DFT results

| compound | space group | case | theory | remark | result |
|---|---|---|---|---|---|
| HgMn2Mg3S6 | P3m1, #156 | - | r2SCAN+rVV10 | not the ground state | E_f -1.26 eV atom⁻¹ |
| Pt2CoFe3 | P4/mmm, #123 | - | HISS | doubtful: it relaxed to a cell whose proportions differ from the given one's by over 8% | lowest optical phonon frequency at Γ (imaginary shown as negative) 65.26 1/cm |
| Mo2SnP | Pmn21 | - | LDA | doubtful: it includes the strain energy of another functional's geometry | E_f -0.20 eV atom⁻¹ |
| CuCaAs | P63/mmc, #194 | - | GGA-PBEsol | without LO-TO splitting | ω_max(Γ) 244 1/cm |
| AlB4P4Sb | I-4, #82 | - | HSE | - | computed minimum direct band gap 2.411 eV |
| ZrPt2S3Se3 | P3m1, #156 | under an applied pressure of 2 GPa | optB86b-vdW | - | volume per atom 20.0 Å^3/atom |
| L12 Rh3Nb | - | -3% biaxial strain parallel to (111), zero out-of-plane strain | r²SCAN | - | electronic density of states near the Fermi level (within about 0.2 eV) 0.483 states/eV per atom; average electron speed at the Fermi level 5.913 10⁵ m/s; mean in-plane stress σ_∥ (positive = tensile) -24.46 GPa |
| AlCuPtRh | Pmmm, #47 | - | r²SCAN | without LO-TO splitting | ω_max(Γ) 288 1/cm |
| Ga6ZrMg | P4/mmm, #123 | - | r²SCAN | - | e-ph resistivity at 300 K (I ∥ ab) 21.05 μΩ cm; phonon-limited electrical resistivity ρ_c at 300 K 20.11 μΩ cm; EPC constant λ 0.660; electron MFP at 300 K 6.112 nm |
| chalcopyrite-type zinc tin antimonide | - | - | GGA-PBEsol | - | lowest optical phonon frequency at Γ (imaginary shown as negative) 43.25 1/cm |
| Al2CuPtIr2 | C2, #5 | - | GGA-PBEsol | without LO-TO splitting | ω_max(Γ) 337 1/cm |
| Sc3BSn | Pm-3m, #221 | - | GGA-PBEsol | - | shear modulus (VRH average) 73.00 GPa; Hill Young's modulus E_H 171.9 GPa; C11 208.1 GPa; C12 29.06 GPa; C44 63.68 GPa; ν_H 0.177 |
| Zn2Mg2S3Te | Amm2, #38 | under an applied pressure of 1 GPa | HSE | - | lowest optical phonon frequency at Γ (imaginary shown as negative) 52.22 1/cm |
| SnSrS3 | C2/m, #12 | - | GGA-PBEsol | without LO-TO splitting | ω_max(Γ) 346 1/cm |
| Ga2Al3P5 | Cm | - | r²SCAN | - | static dielectric constant ε_0 10.2 |
| AgGaSeTe | Cc | - | WC | doubtful: the gap is so narrow that the bands may be inverted | hole effective mass (harmonic mean over directions) 0.072 m0 |